Computed values

Within rev-vdW-DF2, the reaction Hf(NH)Cl* → HfNCl* + H* on Hf/N-terminated HfN(100) (remark: this method puts whole depositions too far uphill; the program warned about an electronic state) is found to have a reaction energy for separately adsorbed reactants and products of 0.51 eV.